First-principles data

Within GGA-PBEsol, interfacial Ta at coincident Cu(111)/Ti(0001) (one solute atom per 0.66 nm², matched at 4:3 surface cells, rotated by 30°, Ti strained by -0.6% and -0.6%) (remark: the same calculation in r2SCAN missed its lab check; an idealized interface, with no sites tried inside the Ti; the conductor would break within itself first) is found to have a Rice-Wang embrittlement energy per solute atom, signed negative for embrittlers and positive for cohesion enhancers, solute ending up on the Ti fracture surface of 1.50 eV.
Zr segregant at the Σ11 (113)[1$\bar{1}$0] STGB in fcc Al (one solute atom per 0.93 nm²) was studied in RPBE (remark: only its sign in r2SCAN was checked against measurements; may depend on the cell's size), where its Rice-Wang change in work of separation per solute atom, solute at its most stable site on either fracture surface (negative if embrittling) equals 0.39 eV.